{"formula": "polar o-ZrO₂ with 3.12% of the cations replaced by Ba and 1.56% of the O sites left vacant as compensation", "case": "(111) film at -2% biaxial strain, one quasi-random Zr31BaO63 cell, uniform polarization reversal with oxygen crossing the cation planes, through Pbcm", "xc": "DFT-PBEsol", "remark": "not checked against measurements", "polarization switching barrier [meV per formula unit]": 112.4, "E_reversed − E_initial (dopants fixed in place) [meV per formula unit]": -5.1, "c-axis spontaneous polarization, half the polarization change on switching [μC cm⁻²]": 61.1}
{"formula": "dissociation of Mo(NH)I₂* into MoI₂* and NH* on Mo/N-terminated β-Mo₂N(001)", "xc": "rev-vdW-DF2", "remark": "this method missed its lab check; the program warned about an electronic state", "transition-state energy relative to the adsorbed reactant [eV]": 0.74}
{"formula": "NH₃-covered Ru(10-15)", "case": "1.35 nm² cell", "xc": "harmonic free energies on RPBE//rev-vdW-DF2", "remark": "rough, and ignores reactions", "θeq at 200 °C and 10 Pa NH₃ [per nm²]": 0.0, "θeq at 300 °C and 10 Pa NH₃ [per nm²]": 0.0, "θeq at 400 °C and 10 Pa NH₃ [per nm²]": 0.0}
{"formula": "oxygen-vacancy–hydrogen complex near the interface of an amorphous Al₂O₃ film on amorphous In₃GaZn₂O₈", "case": "0.4 Å into the amorphous In3GaZn2O8 from interface 1", "xc": "hybrid DFT (HSE06)", "remark": "one site in one model; a lower structure may be missing; the passivant doesn't stay bonded at the defect; its depth differs with its charge; not checked against measurements", "E_bind (> 0 if bound) relative to interstitial H 5.3 Å into amorphous In₃GaZn₂O₈, EF at VBM (a-In₃GaZn₂O₈) [eV]": -0.84, "binding energy (positive if bound) relative to interstitial H 5.3 Å into the amorphous In₃GaZn₂O₈, Fermi level at mid-gap of amorphous In₃GaZn₂O₈ [eV]": -0.84, "binding energy (positive if bound) relative to interstitial H 5.3 Å into the amorphous In₃GaZn₂O₈, Fermi level at the CBM of amorphous In₃GaZn₂O₈ [eV]": -0.84}
{"formula": "gas-phase ion-pair formation e⁻ + GeF4(thf) → GeF4⁻ + THF⁺ + e⁻", "case": "thf: tetrahydrofuran", "xc": "B2GP-PLYP-D3(BJ)//ωB97X-D3(BJ)", "remark": "not checked against measurements", "thermochemical threshold at 0 K [eV]": 8.57}
{"formula": "Mn–Se pair (neutral atoms, isolated)", "case": "lowest electronic state found, head-on collision, by centre-of-mass energy", "xc": "scalar-relativistic MP2", "remark": "not checked against measurements", "closest-approach distance at 1 eV [Å]": 1.739, "closest-approach distance at 3 eV [Å]": 1.656, "closest-approach distance at 10 eV [Å]": 1.489, "closest-approach distance at 30 eV [Å]": 1.267, "closest-approach distance at 300 eV [Å]": 0.787, "closest-approach distance at 1000 eV [Å]": 0.552}
{"formula": "bixbyite In₂O₃", "case": "Ca_In defect, charge 0, spin 1/2, on the In site with 6 O at a mean 2.18 Å, about C1 symmetry, nucleus: In with 6 O at 2.12 to 2.24 Å, 2.23 Å from the atom with the most spin", "xc": "hybrid DFT (HSE06)", "remark": "a lower, rearranged state exists; the isotropic part lacks core polarization", "principal ¹¹⁵In hyperfine coupling constant of smallest magnitude [MHz]": -66.0, "principal ¹¹⁵In hyperfine coupling constant of intermediate magnitude [MHz]": -68.0, "¹¹⁵In HFC tensor principal value of greatest magnitude [MHz]": -75.5}
{"formula": "B2 LiTl", "case": "r2SCAN structure", "xc": "r2SCAN + Boltzmann transport with a constant mean free path", "remark": "this method missed its lab check; the bands' parts of the mean Hall coefficient nearly cancel, so unequal scattering could change even its sign", "apparent carrier concentration from the magnitude of the mean Hall coefficient at 295 K [×10²² cm⁻³]": 56.4, "ratio of Hall mobility to mean free path (in nm) at 295 K [cm² V⁻¹ s⁻¹]": 0.128}
{"formula": "B–Na pair (neutral atoms, isolated)", "case": "lowest electronic state found, positive if the Na end is positive", "xc": "scalar-relativistic r2SCAN", "electric dipole moment at an internuclear distance of 0.25 Å [D]": -2.58, "electric dipole moment at an internuclear distance of 0.3 Å [D]": -1.03, "electric dipole moment at an internuclear distance of 0.35 Å [D]": -1.66, "electric dipole moment at an internuclear distance of 0.4 Å [D]": -1.59, "electric dipole moment at an internuclear distance of 0.45 Å [D]": -1.43, "electric dipole moment at an internuclear distance of 0.5 Å [D]": -1.25}
{"formula": "oxygen vacancy in amorphous In–Ga–Zn–O (In:Ga:Zn = 1:1:4)", "case": "mean over O sites bonded to 3 In + 1 Zn", "xc": "DFT (r2SCAN)", "remark": "a learned potential made the glass; not checked against measurements", "energy relative to the mean O site, charge state +2 [eV]": -0.29}
{"formula": "gas-phase reaction e + TaF₄(NH₂) → NH₂⁺ + TaF₄ + 2e", "xc": "r2SCAN-D4//ωB97X-D3(BJ)", "remark": "not checked against measurements", "thermochemical threshold at 0 K [eV]": 15.21}
{"formula": "third intermediate in the aqueous cleavage of the Ge-Si bond of GeH2(OH)-SiH3 (a cluster model of SiGe) by F⁻", "case": "3 further explicit waters, etchant at 1 mol/L, associative path; at this point: with the bond broken and a new group on the center", "xc": "ωB97M-V/SMD//B3LYP-D4", "IAO charge on the central Ge atom [e]": 1.20, "IAO charge on the leaving Si [e]": -0.29, "Ge–F Wiberg index for the newly created bond": 0.51}
{"formula": "Si at the Σ5 (210)[001] symmetric tilt grain boundary in fcc Rh", "case": "one solute atom per 0.81 nm²", "xc": "DFT (r2SCAN)", "remark": "not checked against measurements; the host has moments that may be an artifact", "E(solute at its most stable site on either fracture surface) − E(solute on a substitutional site in bulk Rh) [eV]": -1.15}
{"formula": "gas-phase ion-pair formation e⁻ + Te(iPr) → Te⁻ + iPr⁺ + e⁻", "xc": "ωB97M-V//ωB97X-D3(BJ)", "remark": "not checked against measurements; a structure keeps a stray imaginary mode", "thermochemical threshold at 0 K [eV]": 7.39}
{"formula": "ferroelectric orthorhombic HfO₂", "case": "Si_Hf defect, charge +1, spin 1/2, about C1 symmetry, nucleus: Hf with 7 O at 2.04 to 2.32 Å, 3.54 Å from the atom with the most spin", "xc": "PBEsol on HSE06 geometries", "remark": "the electron may be partly the host's own", "integrated spin magnetization in the atom's Voronoi volume [electrons]": -0.001}
{"formula": "α-cristobalite SiO2(101) with 4.9 single silanols per nm²", "case": "ordered monolayer of the silanetriol C12H25F3O3Si (O-H* + R-Si(OH)3 → O-Si(OH)2R* + H2O, R = 12,12,12-trifluorododecyl), 4.9 molecules per nm², 2 per cell", "xc": "rev-vdW-DF2", "remark": "not checked against measurements; the silanes aren't cross-linked", "average reaction energy per adsorbate (uncoated surface and gas as reference, negative = favourable) [eV]": -1.56, "monolayer formation energy per unit area from the uncoated surface and the gas (negative if favourable) [eV/nm²]": -7.7}
{"formula": "amorphous In-Ga oxide (In:Ga = 1:1)", "case": "Ga atom (bonded to 4 O at 1.80 to 1.92 Å), defect-free, quenched sample 1", "xc": "r2SCAN with semicore states", "remark": "such values missed their lab check; a learned potential made the glass", "⁷¹Ga quadrupolar coupling constant C_Q [MHz]": -24.3}
{"formula": "bare Cu(111) versus hydroxylated monoclinic ZrO2(-111), with 4.5 bridging OH per nm²", "case": "initial uptake of trichloro(cyclopentadienyl)hafnium with no inhibitor, precursor at 10 Pa", "xc": "transition-state theory on r2SCAN+rVV10 (no better than guessing on published processes)", "remark": "this method missed its lab check on sticking probabilities; first steps on ideal surfaces, not a film's selectivity; the limits are for a further step that takes 1 s or no time; this approach missed its lab check on selectivity; uptake on ZrO2 may be too high", "lower limit of log10 of the uptake-rate ratio Cu(111)/ZrO₂ at 150 °C": -2.9, "lower limit of log10 of the uptake-rate ratio Cu(111)/ZrO₂ at 250 °C": -5.7, "lower limit of log10 of the uptake-rate ratio Cu(111)/ZrO₂ at 350 °C": -7.6, "maximum log10 ratio of uptake rates, Cu(111) over ZrO₂, at 150 °C (upper bound)": 0.0, "maximum log10 ratio of uptake rates, Cu(111) over ZrO₂, at 250 °C (upper bound)": 0.0, "maximum log10 ratio of uptake rates, Cu(111) over ZrO₂, at 350 °C (upper bound)": 0.0}
{"formula": "amorphous In-Ga-Zn oxide (In:Ga:Zn = 2:1:1)", "case": "In atom (bonded to 5 O; 2.87 Å from the defect) at interstitial H (charge +1; as a hydroxyl; nearest metals Zn at 2.5 Å, In at 2.6 Å, In at 2.7 Å, In at 2.9 Å and In at 3.2 Å)", "xc": "DFT (r2SCAN)", "remark": "not checked against measurements; a learned potential made the glass; without the cell's charged background, about 0.2 eV higher per unit of positive charge; with the core hole its sign may differ", "initial-state contribution to the In 1s binding energy shift from the average over In atoms in the defect-free film [eV]": -0.32, "initial-state In 1s core-level binding energy shift relative to the same atom in the defect-free structure [eV]": 0.12}
{"formula": "Sc(CH₃NCH₂)(N(CH₃)₂)2/Al₃Sc(111) (Al/Sc-terminated)", "xc": "rev-vdW-DF2", "q_Bader(ads) [e]": -1.15, "ΔWF on adsorption, 2.03 nm² per adsorbate [eV]": -0.66, "highest harmonic vibrational frequency of the adsorbate [1/cm]": 2983}
{"formula": "reaction Ir(C2H4)(Cp)* → Ir(C2H4)* + (Cp)* on Ir(211)", "xc": "r2SCAN+rVV10//rev-vdW-DF2", "remark": "the same calculation in rev-vdW-DF2 missed its lab check; no saddle, as the path falls straight to the products; the top lies below the separated reactants or products", "maximum energy along the proposed reaction path, relative to the adsorbed reactant [eV]": -0.02}
{"formula": "gas-phase reaction [MoOCl4]2 → 2 MoOCl4", "xc": "r2SCAN-D4//PBE0-D3(BJ)", "remark": "not checked against measurements", "dissociation enthalpy at 298 K [kJ/mol]": 31.9}
{"formula": "H_i in a-In-Ga-Zn-O (In:Ga:Zn = 1:2:1)", "xc": "HISS", "remark": "a learned potential made the glass; not checked against measurements", "standard deviation over sites of the lowest single-hop barrier for proton transfer to another O, charge +1 [eV]": 0.35}
{"formula": "hexagonal Zr₅AgIn₃", "sg": "P6₃/mcm, No. 193", "case": "r2SCAN structure", "xc": "PBEsol + Boltzmann transport with a constant relaxation time", "remark": "the same calculation in r2SCAN missed its lab check on Hall coefficients for a constant mean free path; a component's sign depends on the scattering that is assumed; so anisotropic that a polycrystal's value can lie far from the mean", "ordinary Hall coefficient R0 at 295 K in a weak field parallel to a (negative for electron-like carriers) [×10⁻¹⁰ m³/C]": -3.05, "low-field ordinary Hall coefficient RH at 295 K for B ∥ c [×10⁻¹⁰ m³/C]": 12.3, "orientation-averaged normal Hall coefficient at 295 K (low field, negative for n-type conduction) [×10⁻¹⁰ m³/C]": 2.08}